the study of adsorption in BEEF-vdW (on RPBE's structures) run on zirconium indium nitride (Zr3InN) (Cmcm), (130) slab finished: standard deviation of the nitrogen adsorption energy over the BEEF-vdW ensemble = 0.32 eV
the study of adsorption in BEEF-vdW (on RPBE's structures) run on ZrNi4As2 (P42/mnm), (211) surface finished: standard deviation of the nitrogen adsorption energy over the BEEF-vdW ensemble = 0.24 eV